Simulation summary

r²SCAN+rVV10 run on lithium scandium protactinium telluride Li₂ScPaTe₄ (space group P2/m) finished: magnetic moment = 0.00 Bohr magnetons per atom
r²SCAN+rVV10 run on mercury manganese telluride Hg₂MnTe₃ (space group P3m1) finished: magnetic moment = 0.00 Bohr magnetons per atom
r²SCAN+U run on Cu₅Zn₄Te₃O₁₈ (space group C2/c) finished: magnetic moment = 0.00 Bohr magnetons per atom
r²SCAN+U run on Cs2U3(HPO3)4(PO4)2 (space group C2/m) finished: magnetic moment = 0.17 Bohr magnetons per atom
r2SCAN run on CdMnPtO6 (space group P-31c) finished: magnetic moment = 0.11 Bohr magnetons per atom
r2SCAN run on vanadium manganese silicide V₃Mn₄Si (space group R3̄m) finished: magnetic moment = 0.62 Bohr magnetons per atom
r2SCAN run on Mn4As3P (space group Pmm2) finished: magnetic moment = 1.79 Bohr magnetons per atom
r²SCAN+U run on CaCoAs₂O₇ (space group P2₁/c) finished: magnetic moment = 0.00 Bohr magnetons per atom
r2SCAN run on intermetallic MgMnPd₂ (space group P4/mmm) finished: magnetic moment = 1.17 Bohr magnetons per atom
r2SCAN run on La3ZnSi (space group P-1) finished: magnetic moment = 0.17 Bohr magnetons per atom
r2SCAN run on intermetallic Zr₄FePt (space group I422) finished: magnetic moment = 0.37 Bohr magnetons per atom
r2SCAN run on yttrium nickel phosphide Y₂Ni₈P (space group Amm2) finished: magnetic moment = 0.12 Bohr magnetons per atom